Computed values

compound  case  method  remark  core-level Ru 3d5/2 binding-energy shift (relative to the substrate's own line) [eV]
bare RuAl(110)  surface Ru atom (bonded to H, 6 Al and 4 Ru, and to C of the adsorbate; 0.2 Å above the adsorbate-free surface's top heavy atom; one of 2 alike) beside intact adsorbed (benzene)(1,3-cyclohexadiene)ruthenium, coverage 1.00 per nm²  RPBE ΔSCF on r2SCAN+rVV10 geometries  its lab check passed, but had no case like this; partly dissociated, with a bond stretched by over 18%; at best metastable, as a reacted form is lower  0.25